Calculated properties

## amorphous HfO2 with 6.7 OH per nm², reaction O-[C4H12NSi]* + MoO2Cl2 → O-MoO2Cl* + [C4H12NSi]Cl at a full inhibitor layer of bis(dimethylamino)dimethylsilane (bound by SiMe2(NMe2)2 + H* → SiC4H12N* + C2H7N; 1.7 per nm²), less one molecule per cell,, 1.19 nm² cell, gas at 10 Pa
transition-state theory on optB88-vdW//r2SCAN+rVV10 results
remark: not checked against measurements; one patch of a glass that a learned potential made; with estimated vibrations
log10 of the site-normalised net rate (s⁻¹) at 250 °C, parallel reactions not considered: -6.0
log10 of the site-normalised net rate (s⁻¹) at 400 °C, parallel reactions not considered: -4.5
log10 of the site-normalised net rate (s⁻¹) at 550 °C, parallel reactions not considered: -3.8